First-principles data

second transition state in the aqueous cleavage of the Ge-Ge bond of GeH2(GeH3)-GeH3 (a cluster model of germanium) by F⁻, 3 further explicit waters, etchant at 1 mol/L, direct path with no adduct; at this point: Ge-O forms and H transfer | B3LYP-D4/C-PCM | Ge–Ge distance to the leaving group 4.363 Å | unsigned wavenumber of the imaginary mode 1413 cm^-1 | bond-forming Ge–O distance 2.192 Å | attack angle relative to the bond to the leaving group 42 degrees
gas-phase dissociation Ti(MeCp)Br3⁺ → TiBr3⁺ + MeCp | ωB97M-V//ωB97X-D3(BJ) (remark: not checked against measurements) | dissociation energy D_0 3.08 eV
water-induced Si–Ge bond scission in aqueous SiH2(GeH3)-GeH3 (a molecular model of SiGe), extra explicit H2O: 3, medium: pure water, mechanism: associative | LC-ωPBE-D3(BJ)/SMD//B3LYP-D4 (remark: this method missed its lab check; ωB97M-V's barriers for Ge and SiGe are far above those from measured etch rates) | ΔG‡(25 °C, largest rise from reactants or any earlier minimum) 126.6 kJ/mol | log10(k_Eyring/s⁻¹) per bond at 25 °C in pure water -9.4
amorphous HfO2 with 6.7 OH per nm², tetrakis(tert-butoxo)hafnium adsorbed on a full inhibitor layer of (dimethylamino)trimethylsilane (bound by SiMe3(NMe2) + H* → SiC3H9* + C2H7N; 2.5 per nm²), 1.19 nm² cell | r2SCAN+rVV10 (remark: crowded by its periodic images; one patch of a glass that a learned potential made) | minimum distance between hydrogen atoms of the molecule and hydrogen atoms of the inhibitors 2.13 Å | z-position of the precursor Hf relative to the top heavy atom of the undisturbed layer 1.6 Å | total Bader charge of the adsorbed molecule 0.00 e
tetragonal (P42/nmc) ZrO2 with Ce on 6.25% of the cation sites, clamped to the polar phase's (001) plane at +2% biaxial strain, in its own lowest orientation, one quasi-random Zr30Ce2O64 cell | r2SCAN (remark: not checked against measurements; the tetragonal cell is distorted, and is tetragonal only on average) | pseudocubic lattice parameter, shortest axis 5.171 Å | bpc (apc ≤ bpc ≤ cpc) 5.200 Å | longest edge of the pseudocubic cell 5.411 Å
silicon nitride wet-etch step in which water, aided by HF, cleaves the Si-N bond of the model cluster SiF3-N(SiH3)2 in aqueous solution, 3 extra explicit H2O, [etchant] = 1 M, associative pathway | r2SCAN-D4/SMD//B3LYP-D4 (remark: this method missed its lab check; a structure keeps a stray imaginary mode; ωB97M-V's Si-N barriers are far below those from measured etch rates) | ΔG‡(25 °C, largest rise from reactants or any earlier minimum) 69.5 kJ/mol | log10(k_Eyring/s⁻¹) per bond at 25 °C with 1 mol/L etchant 0.6
amorphous In-Ga-Zn-O (In:Ga:Zn = 2:1:1), O atom (bonded to 2 In and 2 Zn; 2.49 Å from the defect) at an O vacancy holding one H (charge -1; as H on metal; the missing O was bonded to 1 In, 1 Ga and 2 Zn; nearest metals In at 1.8 Å, Zn at 2.0 Å, Zn at 2.3 Å, Ga at 2.7 Å and Ga at 3.5 Å) | HSE06 on r2SCAN geometries (remark: such values missed their lab check; a learned potential made the glass; it may ionize in a larger cell; metals trap two of the electrons, and in HSE06 such forms are almost never as stable as charge +1) | nuclear quadrupole coupling constant C_Q of ¹⁷O -1.78 MHz
aluminum and gallium co-doped monoclinic ZrO2 (P21/c) on 6.25% and 6.25% of cation sites respectively, with 3.12% of O sites vacant for charge compensation, fully relaxed Zr28Al2Ga2O62 supercell, one special quasi-random structure | LDA (remark: not checked against measurements; the polar phase is strongly distorted) | energy above the polar orthorhombic phase (Pca2_1) -34.8 meV per formula unit
the product complex of the gas-phase ligand exchange MoF6 + AlCl3 → MoClF5 + AlCl2F, singlet | ωB97X-D3(BJ) | interatomic distance R(Mo-F) for the bond cleaved during the reaction 2.17 Å | Mo–F Mayer BO (bond cleaved in the reaction) 0.39 | interatomic distance R(Al-Cl) for the bond cleaved during the reaction 3.45 Å | Al–Cl Mayer BO (bond cleaved in the reaction) 0.00 | Mo-Cl bond distance (bond that forms during the reaction) 2.21 Å | Mo–Cl Mayer BO (bond made in the reaction) 1.37
monoclinic InAl7N8 (Cm), Ni in an interstitial position (Ni_i), alloy with ordered site occupancies | r2SCAN with HSE06 band edges (remark: a lower state may be missing) | highest stable charge state 2 e | lowest stable defect charge state 0.00 e
wurtzite CdS (P63mc), Sn substitutional on Cd (SnCd) | HSE06 (remark: a charge may not be stable) | transition level ε(+2/+1) measured from the VBM 1.46 eV | transition level ε(+2/+1) measured down from the CBM 0.77 eV | transition level ε(+1/0) measured from the VBM 1.53 eV | transition level ε(+1/0) measured down from the CBM 0.70 eV
SiH3(NMe2) adsorbed on bare NiAl(110), coverage 1.08 per nm², intact | r2SCAN+rVV10 | shortest adsorbate–surface Si–Ni distance 2.26 Å | shortest adsorbate–surface N–Al distance 2.13 Å | shortest adsorbate–surface H–Ni distance 1.54 Å | largest change in Si-H bond length on adsorption 0.264 Å | largest change in Si-N bond length on adsorption 0.109 Å | largest change in C-N bond length on adsorption 0.027 Å
free-standing wurtzite (P6_3mc) AlN(0001) slab with 3 cation layers, 2×2 slab model with a 33 Å² cross section, F⁻/H⁺ added to the positive/negative side, 3 per side | r2SCAN+rVV10 (remark: not checked against measurements) | interlayer separation Δz between cation planes 1 and 2 (plane 1 at the positive polar surface) 2.492 Å | interlayer separation Δz between cation planes 2 and 3 (plane 1 at the positive polar surface) 2.494 Å
Mo(110), with half a layer of O in threefold hollows (2×1), C atom (bonded to 3 H and Si; one of 2 alike) of intact adsorbed SiMe2(NMe2)2, coverage 0.89 per nm² | r2SCAN+rVV10 | C-H bond distance 1.09 Å | C-Si bond distance 1.88 Å | vertical position with respect to the top non-H surface atom prior to adsorption 2.8 Å
thermal ALD of Al3Sc on Al/Sc-terminated Al3Sc(111) from Sc(acac)3, then Al(CH3)3, doses: 10 Pa for 2 s then 100 Pa for 10 s, with 5 s purges, acac: acetylacetonate | a mean-field microkinetic model on optB88-vdW//rev-vdW-DF2 (worse than guessing on published processes) (remark: this model missed its lab check; the model has no sink for the precursor's carbon, so any that stays limits growth; the cycles deposit an excess of the co-reactant's metal, with solid C favoured; the co-reactant alone keeps depositing its own metal) | net growth per cycle of aluminum at a deposition temperature of 400 °C 2.0 atoms/nm² | net growth per cycle of scandium at a deposition temperature of 400 °C 0.00 atoms/nm²
zinc-blende GaAs (F-43m), Hf on Ga's site, charge +1, atom: As with 3 Ga at 2.48 Å and 1 Hf at 2.57 Å, 2.6 Å from the defect | r2SCAN | ground-state q_Bader(As) -0.92 e | shift in the QTAIM atomic charge of As from its value in the defect-free crystal -0.25 e
monoclinic ZrO2, vacant O site (VO), charge state +2, at the O site coordinated by 3 Zr at 2.05–2.16 Å | r2SCAN (remark: such values missed their lab check) | initial-state O 1s core-level shift (CLS, binding-energy scale) from pristine bulk for one atom in the shell 3.0 Å from the defect center, higher in value of the shell's 2 site classes 0.43 eV | ΔEB(O 1s) w.r.t. perfect bulk (initial-state approx., 1 atom, 3.3 Å from defect center) 0.30 eV | initial-state O 1s ΔBE referenced to the defect-free host (1 atom, distance to defect center 3.7 Å, algebraic minimum over 2 nonequivalent sites at that distance) 0.30 eV | initial-state O 1s core-level shift (CLS, binding-energy scale) from pristine bulk for one atom in the shell 3.7 Å from the defect center, higher in value of the shell's 2 site classes 0.39 eV | ΔEB(O 1s) w.r.t. perfect bulk (initial-state approx., 1 atom, 4.1 Å from defect center) 0.64 eV | initial-state O 1s ΔBE referenced to the defect-free host (1 atom, distance to defect center 4.3 Å, algebraic minimum over 2 nonequivalent sites at that distance) 0.53 eV
gas-phase dissociative ionization e⁻ + ZrCl3(OtBu) → ZrCl3 + OtBu⁺ (rearranged) + 2 e⁻ | ωB97M-V//ωB97X-D3(BJ) (remark: not checked against measurements) | thermochemical threshold at 0 K 10.96 eV
melt-quenched amorphous InGaZnO4 (quench rate 270 K/ps), O atom (bonded to 1 Ga and 3 Zn; 3.56 Å from the defect) at interstitial H (charge +1; as a hydroxyl; nearest metals In at 2.7 Å, Zn at 2.8 Å, In at 2.8 Å, In at 3.1 Å and In at 3.1 Å) | HSE06 on r2SCAN geometries (remark: such values missed their lab check; a learned potential made the glass; includes a lasting rearrangement of the glass; the sign means little, as η is near 1) | nuclear quadrupole coupling constant C_Q of ¹⁷O 2.31 MHz
tetragonal MoSi2 (I4/mmm), free-standing (001) nanofilm (thickness 1.17 nm), 9-atomic-layer slab, both surfaces Si-terminated, unrelaxed spacing of 1.29 Å to the subsurface Mo layer, T = 300 K, transport along [010] | PBEsol + non-self-consistent spin-orbit coupling on rescaled r2SCAN geometries (remark: not checked against measurements) | ballistic conductance per unit width G/W 3.70 G₀/nm | ballistic conductance per unit cross-sectional area 0.245 ×10¹⁵ S/m² | Sharvin conductance per unit area relative to the bulk value 2.09 | fraction of bulk conductivity at the same constant scattering time 1.80
surface-bound CH3 on the (110) facet of tungsten, supercell area of 1.14 nm² | optB88-vdW//rev-vdW-DF2 (remark: at best metastable in rev-vdW-DF2; a forced packing, past saturation) | mean energy of adsorption per adsorbed species at 14.1 nm⁻² (more negative = stronger binding, zero = unbound) -1.19 eV
atomic fluorine overlayer on the rhodium (111) surface, supercell area of 1.01 nm² | rev-vdW-DF2 | surface work function at 1.0 adsorbates/nm² 5.60 eV | average Bader charge per adsorbate at a coverage of 1.0 nm⁻² -0.61 e | surface work function at 4.0 adsorbates/nm² 6.06 eV | average Bader charge per adsorbate at a coverage of 4.0 nm⁻² -0.60 e | surface work function at 6.0 adsorbates/nm² 6.64 eV | average Bader charge per adsorbate at a coverage of 6.0 nm⁻² -0.58 e
gas-phase DEA pathway from GeH3(OH) to the fragment anion OH⁻ and its neutral counterpart GeH3 | r2SCAN-D4//ωB97X-D3(BJ) (remark: not checked against measurements) | thermochemical threshold at 0 K 2.45 eV
reaction TiF* + H* → Ti* + HF* on Si/Ti-terminated C54-TiSi2(131) (axes a < b < c) | optB88-vdW//rev-vdW-DF2 (remark: this method puts whole depositions too far uphill) | reaction energy with each species adsorbed separately 2.03 eV